Calculated properties

formula, symmetry, functional, result
triclinic C₅H₉NS₂, "P1̄, no. 2", r2SCAN+rVV10, first-neighbor distance r(H–N) 1.03 Å; first-neighbor distance r(C–H) 1.09 Å; first-neighbor distance r(C–N) 1.33 Å; first-neighbor distance r(C–S) 1.67 Å
ZrV2B4, Immm, r²SCAN, nearest-neighbour B–B distance 1.80 Å; first-neighbor distance r(V–B) 2.27 Å; first-neighbor distance r(Zr–B) 2.44 Å